Simulation summary

| crystal | symmetry | case | theory | remark | substitution energy [eV] |
|---|---|---|---|---|---|
| Ta6AlGe | Pm-3 | Sb on the Ge site, 1 in 4 | LDA | doubtful: it includes the strain energy of another functional's geometry | 0.26 |
| δ′-Ti2N | I41/amd | La substituting for Ti, 1 in 20 | SCAN+rVV10 | doubtful: it includes the strain energy of another functional's geometry | 3.43 |
| Ga5Al2PAs6 | I-4m2 | Te on the As site (site 2 of 3), 1 in 12 | GGA-PBEsol | doubtful | 1.09 |
| Ti3Se4 | P63/m | Y on the Ti site, 1 in 12 | rev-vdW-DF2 | doubtful: it includes the strain energy of another functional's geometry | -0.55 |
| BaPtSi3 | I4mm | Au substituting for Pt, 1 in 5 | HSE | doubtful: it includes the strain energy of another functional's geometry | 1.45 |
| MgCu6Al | P-6m2 | Hg substituting for Al, 1 in 6 | PET-MAD-S 1.6 (machine-learned potential) | - | 1.41 |
| Zr3NbC2N2 | R-3m | Mo on the Nb site, 1 in 4 | PET-OMAD-S (machine-learned potential) | - | 1.46 |
| LaAuCu4 | F-43m | Cd on the Au site, 1 in 4 | r2SCAN+SOC | doubtful: it includes the strain energy of another functional's geometry | 0.54 |